Calculated properties

[HSE06@PBE] 2H-tungsten ditelluride, 2D sheet, 2 layers: calculated smallest direct gap = 1.612 eV
[GGA-PBEsol] MgTe (magnesium telluride), (110) thin film, about 12 Å thick: calculated smallest direct gap = 0.573 eV
[HSE03] SnBiSbTe4 (R3m, #160), 2D sheet, 1 layer: calculated smallest direct gap = 0.996 eV
[PBE0@PBE] beta-gallium(III) selenide(010) surface, 11.7 Å film: calculated smallest direct gap = 2.993 eV; vs measured: bulk Ga2Se3 (β, Cc): band gap 1.98 eV (300 K, electrical)
[PBE+D3(BJ)] WTiMoS6 (Cm, #8) (remark: doubtful: the gap is so narrow that the bands may be crossed or inverted): calculated smallest direct gap = 0.255 eV
[DFT-LDA] Rb2Cs2Se3S3(010) surface (Cm, #8), 15.9 Å film: calculated smallest direct gap = 0.847 eV
[HSE06@PBE] MgHgZn2S4 (P3m1): calculated smallest direct gap = 2.019 eV
[GGA-PBE] In4AlP3As2(11-20) surface (R3m, #160), 4.2 Å film: calculated smallest direct gap = 2.038 eV